Simulation summary

formula & theory & remark & result \\
\hline
the reaction AlCl2I* → AlClI* + Cl* on Al/Ir-terminated IrAl(110) & rev-vdW-DF2 & the saddle has no imaginary mode on a rigid slab; the saddle is mainly another motion than the bond's breaking & aluminum-chlorine distance in the activated complex (bond being broken) 3.63 Å; net QTAIM charge on the adsorbate in the transition state 0.13 e; E_ZPE(TS) − E_ZPE(IS) -0.01 eV \\
AlCl(a) → Al(a) + Cl(a) dissociation step on the W(110) facet & rev-vdW-DF2 & DFT didn't follow the whole path & aluminum-chlorine distance in the activated complex (bond being broken) 2.56 Å; magnitude of the TS imaginary frequency with the slab atoms held fixed 39 1/cm; net QTAIM charge on the adsorbate in the transition state 0.01 e; E_ZPE(TS) − E_ZPE(IS) -0.02 eV \\
elementary step AlCl3F* + * → AlCl2F* + Cl* on RuAl(100) with Al termination & rev-vdW-DF2 & - & aluminum-chlorine distance in the activated complex (bond being broken) 3.51 Å; magnitude of the TS imaginary frequency with the slab atoms held fixed 41 1/cm; net QTAIM charge on the adsorbate in the transition state -1.31 e; E_ZPE(TS) − E_ZPE(IS) -0.01 eV \\
Al(CH3)Cl2_ads → Al(CH3)Cl_ads + Cl_ads on aluminum-terminated Al3Ta(110) & rev-vdW-DF2 & - & aluminum-chlorine distance in the activated complex (bond being broken) 5.41 Å; magnitude of the TS imaginary frequency with the slab atoms held fixed 24 1/cm; net QTAIM charge on the adsorbate in the transition state -1.12 e; E_ZPE(TS) − E_ZPE(IS) -0.01 eV \\
AlCl(a) → Al(a) + Cl(a) dissociation step on the Rh(211) facet & rev-vdW-DF2 & - & aluminum-chlorine distance in the activated complex (bond being broken) 2.67 Å; magnitude of the TS imaginary frequency with the slab atoms held fixed 116 1/cm; net QTAIM charge on the adsorbate in the transition state 0.99 e; E_ZPE(TS) − E_ZPE(IS) -0.01 eV \\
the reaction AlCpCl* → Al(Cp)* + Cl* on Al-terminated θ-CuAl2(001) & rev-vdW-DF2 & - & aluminum-chlorine distance in the activated complex (bond being broken) 2.59 Å; magnitude of the TS imaginary frequency with the slab atoms held fixed 48 1/cm; E_ZPE(TS) − E_ZPE(IS) -0.07 eV \\
AlH3Cl_ads → AlH3_ads + Cl_ads on aluminum-terminated Al3Ti(110) & rev-vdW-DF2 & - & aluminum-chlorine distance in the activated complex (bond being broken) 2.54 Å; magnitude of the TS imaginary frequency with the slab atoms held fixed 197 1/cm; net QTAIM charge on the adsorbate in the transition state -1.68 e; E_ZPE(TS) − E_ZPE(IS) -0.02 eV \\
the reaction AlHCl2* → AlHCl* + Cl* on Ni(111) & rev-vdW-DF2 & DFT didn't follow the whole path & aluminum-chlorine distance in the activated complex (bond being broken) 2.39 Å; magnitude of the TS imaginary frequency with the slab atoms held fixed 18 1/cm; net QTAIM charge on the adsorbate in the transition state 0.13 e; E_ZPE(TS) − E_ZPE(IS) -0.01 eV \\
Al(C2H5)3Cl(a) → Al(C2H5)3(a) + Cl(a) on CoAl(110)-Al/Co & rev-vdW-DF2 & - & aluminum-chlorine distance in the activated complex (bond being broken) 2.78 Å; magnitude of the TS imaginary frequency with the slab atoms held fixed 90 1/cm; net QTAIM charge on the adsorbate in the transition state -0.64 e; E_ZPE(TS) − E_ZPE(IS) -0.02 eV \\